Q: What does r2SCAN with semicore states give for an O atom (bonded to 3 In and 1 Zn at 2.14 to 2.30 Å) in amorphous indium-zinc oxide (2:1 In:Zn) (quenched, defect-free, sample ID 3) (remark: such values missed their lab check; a learned potential made the glass)?
A: The ¹⁷O NMR quadrupolar coupling parameter C_Q is 3.91 MHz.

Q: What does DFT (r2SCAN) give for a C self-interstitial complexed with a substitutional Mg impurity at the Si site in 4H-silicon carbide (4H polytype, charge +1, Cs symmetry, local vibrational mode: the 8th highest of 8, in a phonon gap)?
A: The fractional contribution to the mode kinetic energy from a C neighbour 2.11 Å away from the Mg of the defect is 0.24, the fraction of the mode's kinetic energy localized on the defect's C atom is 0.12, the proportion of the vibrational mode's kinetic energy localised on the carbon neighbour with the greater share among the 2 at 1.68 Å from the defect's carbon is 0.11, the E_kin(atom)/E_kin(mode) for C at 1.68 Å from the defect C (smaller ratio of 2 such atoms) is 0.09, the modal kinetic energy fraction (one C at 1.52 Å from the defect C) is 0.04 and the kinetic energy fraction of the mode localized on the larger contributor of the 2 Si neighbors at 2.54 Å from the defect Mg is 0.04.